Task: estimate the GW (G0W0 from LDA) result for wurtzite ZnO.
Answer: computed minimum direct band gap 2.236 eV
As measured, it has a band gap of 3.2 eV (wurtzite).